Calculated properties

Calculations on the neutral Zn vacancy in Mg10Zn3Ga3 [P-62m, #189] (32-atom cell, from the pure elements) with r²SCAN yield a formation energy of 0.50 eV.